Compound  Symmetry  Method  Result
NaFeSe2 (sodium iron selenide)  C2/c, No. 15  hybrid DFT (HSE06)  calculated direct band gap 2.30 eV
Ca2ZnSbAs  P21/m, No. 11  hybrid DFT (HSE06)  calculated direct band gap 1.30 eV; calculated band gap in the presence of spin-orbit coupling 0.84 eV; calculated min. direct gap (incl. SOC) 1.26 eV